crystal  space group  case  method  remark  result
HfZrO4 (HZO)  Pc  complex of a Mg-for-Hf substitution and an O vacancy (Mg_Hf–V_O), an ordered alloy, in its lowest form at each charge  HSE06  the supercell may bias an open shell's anisotropy; a doubtful electronic state; not checked against measurements  ε(0/-1) − E_VBM at ΔV/V = -1.5% (hydrostatic) 4.445 eV; ε(0/-1) − E_VBM at ΔV/V = +1.5% (hydrostatic) 4.441 eV; defect level E(0/-1) − E_v, (001) biaxial strain of -2% 4.494 eV; defect level E(0/-1) − E_v, (001) biaxial strain of +2% 4.408 eV; defect level E(0/-1) − E_v, uniaxially stressed along [100] to -1% strain 4.433 eV; defect level E(0/-1) − E_v, uniaxially stressed along [100] to +1% strain 4.451 eV
amorphous Ga2O3  -  Ga atom (bonded to 5 O; 2.66 Å from the defect) at interstitial H (charge -1; as a hydroxyl; nearest metals Ga at 2.3 Å, Ga at 2.5 Å, Ga at 2.7 Å, Ga at 2.8 Å and Ga at 3.0 Å)  HSE06 on r2SCAN geometries  such values missed their lab check; a learned potential made the glass; metals trap two of the electrons; includes a lasting rearrangement of the glass; the sign means little, as η is near 1  ⁷¹Ga C_Q 9.8 MHz
β-Si3N4(0001) with 6.0 NH2 and 6.0 NH per nm²  -  gain peak (mostly the symmetric C-H stretch of CH2 bonded to C and Ru) in the infrared difference spectrum (after less before, reacting groups only, field normal to the surface, 20 cm-1 line width) of the step Ru(dmbd)(CO)3 → Ru(dmbd)(CO)2* + CO (dmbd = 2,3-dimethylbutadiene), 1.5 nm² cell  r2SCAN+rVV10  not checked against measurements; the product may have lower forms  height-matched single-line IR intensity gained per simulation cell 27 km/mol
Si(100)-(2×1):H,OH with one of each on every dimer and all OH along the same edge of the row  -  N atom (bonded to 2 C and Ta; N-C 1.45 Å, N-Ta 2.06 Å; one of 4 alike) of intact adsorbed Ta(NMe2)5, coverage 0.85 per nm²  r2SCAN ΔSCF on r2SCAN+rVV10 geometries  not checked against measurements; the surface is metastable, as it has a lower form  N 1s core-level shift vs. N bonded to 2 C and Ta in gas-phase Ta(NMe2)5, averaged over 5 such atoms -0.93 eV; initial-state part of the N 1s shift relative to N bonded to 2 C and Ta in gaseous Ta(NMe2)5, a mean over 5 such atoms 0.15 eV; final-state contribution to the N 1s core-level shift vs. N bonded to 2 C and Ta in gas-phase Ta(NMe2)5, averaged over 5 such atoms -1.08 eV
amorphous In-Ga oxide (In:Ga = 1:5)  -  Ga atom (bonded to 4 O; 3.84 Å from the defect) at an O vacancy holding one H (charge -1; as H on metal; the missing O was bonded to 3 Ga; nearest metals Ga at 2.0 Å, Ga at 2.2 Å, Ga at 2.2 Å, Ga at 3.4 Å and In at 3.5 Å)  HSE06 on r2SCAN geometries  such values missed their lab check; a learned potential made the glass; it may ionize in a larger cell; metals trap two of the electrons, and in HSE06 such forms are almost never as stable as charge +1; the sign means little, as η is near 1  ⁷¹Ga C_Q -14.4 MHz
SiO2(101) (α-cristobalite, 4.9 single silanols/nm²)  -  reaction O-AlEt(OH)* + H2O → O-Al(OH)2* + C2H6 (co-reactant's ligand exchange; following O-H* + AlEt3 → O-AlEt2* + C2H6 and then O-AlEt2* + H2O → O-AlEt(OH)* + C2H6; the grafted Al is bonded to one O and one OH of the surface), 1.63 nm² cell  HSE06-D3(BJ)//r2SCAN+rVV10  not checked against measurements  reaction energy from separated reactants to separated products -1.45 eV; energy of the adsorbed products relative to the separated reactants, prior to desorption -1.74 eV; energy required to desorb the gaseous product 0.29 eV
non-crystalline InGaZnO4 formed by cooling at 3 kelvin per picosecond  -  metal with a share of the trapped electrons at interstitial H (charge -1; with two electrons trapped on metals)  LAK on r2SCAN geometries  such values missed their lab check; a learned potential made the glass; some sites may ionize in a larger cell; most sites include a lasting rearrangement of the glass; most sites are probably less stable than at charge +1  largest absolute ⁷¹Ga NQCC (C_Q) across 11 sites where that atom is Ga 29.9 MHz; 1σ variability of the ⁷¹Ga QCC magnitude (C_Q) among 11 Ga sites 6.5 MHz
subsurface interstitial F under the Si/Ti-terminated C54-TiSi2(131) surface  -  axes a < b < c, the most weakly bound atom of an adsorbed layer of 9.5 F atoms/nm² (7 per cell), with the others left on the surface, most stable site 2.15 to 4.3 Å deep  rev-vdW-DF2  metastable, as a structure with a displaced host atom lies lower  wavenumber ν̃ of the lowest of three localised fluorine vibrations in a static lattice 200 cm^-1; F local vibrational mode (LVM) frequency, middle of three, host frozen 313 cm^-1; highest of the three F normal-mode frequencies in a rigid host 476 cm^-1
amorphous ternary oxide containing indium and gallium in a mole ratio of 2 to 1  -  O atom (bonded to 3 In and 1 Ga; to 2 In and 1 Ga without the defect; 3.10 Å from the defect) at an O vacancy holding one H (charge -1; as H on metal; the missing O was bonded to 1 In and 2 Ga; nearest metals In at 1.5 Å, Ga at 2.1 Å, Ga at 2.1 Å, In at 3.2 Å and Ga at 3.4 Å)  LAK on r2SCAN geometries  such values missed their lab check; a learned potential made the glass; the structure isn't a minimum in HSE06; it may ionize in a larger cell; metals trap two of the electrons, and in HSE06 such forms are almost never as stable as charge +1  ¹⁷O quadrupolar coupling constant C_Q 2.81 MHz
WC (tungsten carbide)  P-6m2  O hopping between interstitial positions, in the fastest direction, nearly isotropic, under 1 bar of O2, as if the solution stayed dilute and no compound formed  RPBE + harmonic transition-state theory on rescaled r2SCAN geometries and vibrations  not checked against measurements; a lower path may have been missed  log10 P (permeability in atoms/m/s, T = 100 °C) -53.3; log10 P (permeability in atoms/m/s, T = 400 °C) -21.4; log10 P (permeability in atoms/m/s, T = 800 °C) -6.6
Al3Ru2  I4/mmm  Si dissolved, rich limits set by the pure elements or spontaneous vacancies, ignoring other compounds  RPBE on r2SCAN geometries  the same calculation in r2SCAN missed its lab check  Ru-rich equilibrium activation enthalpy of diffusion via V_Al, with its most stable site as the zero of energy 2.83 eV; equilibrium activation energy Q for diffusion via Al vacancies in the Al-rich limit, measured from its lowest-energy site 3.95 eV
Pt(111) slab with a p(2×2) array of O adatoms in threefold fcc positions (¼ monolayer)  -  C atom (in C9H15Pt; bonded to 2 H and C, and to Pt of the surface) of the adsorbed product of the step Pt(MeCp)Me3 → C9H15Pt* + H* (Pt(MeCp)Me3 dissociates at a C-H bond of the ring's methyl), coverage 0.94 per nm²  r2SCAN on r2SCAN+rVV10 geometries  the program warned about the relaxation's electronic state; the product may have lower forms  Bader atomic charge q(C) in the electronic ground state -0.06 e; net Bader charge of the core-ionized carbon atom, core-hole charge included -1.08 e; adsorbate Bader electron gain in the core-hole state (overstates charge transfer) 0.84
the reaction Ru(PhEt)(chd)* + O* → Ru(cyclo[C(CH2CH2)CHCHCHCHCH])(chd)* + OH* on Ru(10-15)  -  PhEt: ethylbenzene, chd: 1,3-cyclohexadiene  harmonic transition-state theory on rev-vdW-DF2  this method missed its lab check on barriers; a bond is so stretched that an adsorbate may be little more than its pieces; an adsorbate's ring lies on the surface, and has nearly left its metal  200 °C forward rate constant per site at unit coverages, log10(k/s⁻¹) -4.6; 300 °C forward rate constant per site at unit coverages, log10(k/s⁻¹) -1.8; 400 °C forward rate constant per site at unit coverages, log10(k/s⁻¹) 0.2
monoclinic hafnium dioxide  -  Ta in an interstitial position (Ta_i), charge +3, atom: O with 3 Hf at 2.18 to 2.24 Å, 1 Ta at 2.25 Å and 1 O at 2.62 Å, 2.3 Å from the defect  r2SCAN  the ground state's spin is unsure  ground-state q_Bader(O) -1.35 e; shift in the QTAIM atomic charge of O from its value in the defect-free crystal 0.00 e
GaP (gallium(III) phosphide)  -  complex of a Zn-for-Ga substitution and a P vacancy (Zn_Ga–V_P), in its lowest form at each charge  HSE06  not checked against measurements  lowest eigenvalue of the elastic dipole tensor in charge state 0 (positive for lattice expansion) -9.8 eV; intermediate principal elastic dipole component, charge 0 (sign convention: positive = expansive) -2.1 eV; P_1 in the 0 charge state (elastic dipole principal values ordered P_1 ≥ P_2 ≥ P_3, positive for dilatation of the crystal) -1.3 eV
zirconium-doped wurtzite Al0.75Sc0.25N (6.25% of the cation sites) with 2.08% compensating cation vacancies  -  (0001) film at +1% biaxial strain, one quasi-random Al32Sc12Zr3N48 cell, lowest unconstrained path found for polarization reversal in 48 formula units  HSE06 on r2SCAN+rVV10 geometries  -  calculated energy band gap (at the transition state) 3.52 eV